Crystal & Symmetry & Case & Theory & Remark & Surface energy [J/m2] \\
\hline
Hf1 Pd4 Zn5(101) slab & P4/mmm & 9.1 Å film & WC & doubtful: it includes the strain energy of another functional's geometry & 1.99 \\
Cd1 Mg2 S3(010) slab & Fdd2 & 18.1 Å film & DFT (r2SCAN) & - & 0.58 \\
Pt1 Zn3(100) slab & I4/mmm & 7.5 Å film & MACE-MPA-0 (machine-learned potential) & - & 1.18 \\
B2 Pb1 Se4(100) slab & I422 & 7.4 Å film & hybrid DFT (HSE06) & - & 0.17 \\
Ag1 Au8 Pd2(100) slab & C2/m & 14.0 Å film & optB88-vdW & doubtful: it includes the strain energy of another functional's geometry & 1.62 \\
Al1 Ni1 W1(010) slab & Cmmm & 14.7 Å film & HISS+SOC & doubtful: it includes the strain energy of another functional's geometry & 3.74 \\
La5 Ni1 Te2(100) slab & Pbam & 4.0 Å film & HISS & doubtful: it includes the strain energy of another functional's geometry & 0.64 \\
Nb8W & I4/mmm & (110) surface, 13.8 Å film & DFT (r2SCAN) & - & 2.24 \\
In1 Sc1 Zn1(11-20) slab & P63mc & 4.5 Å film & BEEF-vdW & doubtful: it includes the strain energy of another functional's geometry & 0.98 \\
Ir5 Ta1 W4(110) slab & P4/mmm & 3.9 Å film & DFT (r2SCAN) & - & 3.31 \\
ordered In0.5Ga0.5O(10-10) slab & R-3m & 5.2 Å film & MACE-MPA-0+D3(BJ) (machine-learned potential) & - & 1.14 \\
Cu4 Y1 Zn2(101) slab & I4/mmm & 11.6 Å film & vdW-DF3-opt1 & doubtful: it includes the strain energy of another functional's geometry & 1.67 \\
IrPTe & Pmn21 & (100) surface, 9.6 Å film & PET-MAD-S 1.6+D3(BJ) (machine-learned potential) & - & 1.69 \\
Zr2Ge & P4/nmm & (100) surface, 9.8 Å film & BEEF-vdW & - & 1.82 \\
NiAs-type AlP & P63/mmc & (11-20) surface, 10.7 Å film & DFT (LDA) & - & 1.12 \\
Hg2 Se2 Te3 Zn3(11-20) slab & R3m & 8.6 Å film & DFT (PBEsol) & - & 0.26 \\
Al1 Cu4(0001) slab & P-3m1 & 20.3 Å film & DFT (r2SCAN) & - & 1.63 \\
Mo6 Nb2 W1(001) slab & C2/m & 9.8 Å film & PET-OMAD-S (machine-learned potential) & - & 3.10 \\
HfTiTaPd & P4mm & (110) surface, 9.1 Å film & DFT (PBEsol) & - & 2.16 \\
Br5 In1 Tl4(100) slab & I4/m & 20.7 Å film & r²SCAN+rVV10 & doubtful: it includes the strain energy of another functional's geometry & 0.19 \\
WCoPt2 & I4/mmm & (100) surface, 3.8 Å film & DFT (PBEsol) & - & 2.70 \\
Ag1 Ba1 La1 S3(010) slab & P21/m & 4.2 Å film & hybrid DFT (HSE06) & - & 0.43 \\
Br1 H1 In1(110) slab & C2/m & 12.7 Å film & DFT (PBEsol) & doubtful: the cells may differ in a second way, such as a distortion that only some of them made, so their differences needn't come from the stated change & 0.11 \\
Ge2 Ni1 Sr2(010) slab & C2/m & 8.6 Å film & DFT (r2SCAN) & - & 0.90 \\
As1 Ga2 In2 P3(010) slab & Cm & 10.1 Å film & DFT (r2SCAN) & - & 0.62 \\
Mo3 N1 Zn2(001) slab & P4132 & 10.1 Å film & DFT (PBEsol) & - & 2.69 \\
Hf1 Mo1 Zn1 Zr1(110) slab & F-43m & 9.3 Å film & r²SCAN+SOC & doubtful: it includes the strain energy of another functional's geometry & 1.96 \\
LaRuSbO6 & P312 & (11-20) surface, 10.5 Å film & DFT (r2SCAN) & doubtful: the cells may be in different spin or electronic states, so their differences needn't come from the stated change & 1.28 \\
Cu1 Mg2 Y2(010) slab & Ibam & 13.5 Å film & SevenNet-0 (machine-learned potential) & - & 0.55 \\
Cr1 O6 Os1 Tl1(11-20) slab & P312 & 10.2 Å film & PET-OMat-S (machine-learned potential) & - & 0.30 \\
Ir1 V8(110) slab & I4/mmm & 18.8 Å film & hybrid DFT (HSE06) & doubtful: it includes the strain energy of another functional's geometry & 3.10 \\
Ga1 Ru2 V1(110) slab & Fm-3m & 8.4 Å film & optB88-vdW & doubtful: it includes the strain energy of another functional's geometry & 2.47 \\